First-principles data

Q: What does r2SCAN give for a neutral Fe vacancy in Fe$_5$V in P4/mmm (1d site (0.5, 0.5, 0.5), under Fe-rich conditions)?
A: The formation energy is 2.27 eV.

Q: What does r2SCAN give for a neutral Sc vacancy in NiSc$_3$C$_4$ in Immm (lattice site 2a (0 0 0), μ_Sc at the Sc-rich limit)?
A: The formation energy is 4.06 eV.

Task: estimate the HSE06 result for interstitial H in In2Ti2O7 in C2/m.
Answer: transition level above valence band (+1/0) 4.26 eV, transition level below conduction band (+1/0) 0.61 eV, transition level above valence band (0/-1) 4.58 eV and transition level below conduction band (0/-1) 0.28 eV

Task: estimate the r2SCAN result for the (0 1 1) surface plane of InVO$_4$ (indium vanadate) in Cmcm (top layer 2 O, then 2 O and V).
Answer: filled surface states above valence top 0.67 eV and tensile surface stress averaged over directions 0.4 N/m

Task: estimate the r²SCAN+rVV10 result for the (221) surface of La2InBi5 in Cmmm (ending in LaBi over InBi3).
Answer: tensile surface stress averaged over directions 1.0 N/m

Task: estimate the HSE06 result for a (1 0 1)-oriented InCu$_2$O$_4$ surface in I4$_1$/a (top layer O, then InO, from the bulk band edges).
Answer: ionization energy 6.97 eV

Task: estimate the r²SCAN+rVV10 with HSE06 band edges result for a S-on-Mo antisite in ordered W$_{0.5}$Mo$_{0.5}$S$_2$ in P$\bar{3}$m1 (remark: further charges may be stable).
Answer: zero phonon line (hole capture at charge -1) 0.70 eV, relaxation energy (hole capture at charge -1) 0.03 eV, emission peak if radiative (hole capture at charge -1) 0.66 eV and emission width at 300 K (hole capture at charge -1) 0.10 eV

Task: estimate the r²SCAN with HSE06 band edges result for a S-on-Zn antisite in ordered Hg$_{0.5}$Zn$_{0.5}$S in Cm (Wyckoff position 2a at (0.49, 0, 0.48), chemical potentials most favourable to the defect) (remark: further charges may be stable).
Answer: formation energy with Fermi level in mid gap 2.01 eV